Simulation summary

Compound & Symmetry & Case & Method & Distance from Fe to Al (the 2 nearest Al) [Å] & Stretching force constant between Fe and Al (the 2 nearest Al) [eV/Å²] & Distance from Fe to O (the 6 nearest O) [Å] & Stretching force constant between Fe and O (the 6 nearest O) [eV/Å²] \\
\hline
alpha-Al2O3 & R-3c & interstitial Fe, neutral, 2 unpaired electrons & DFT (r2SCAN) & 2.13 & 12.3 & 2.13 & 5.7 \\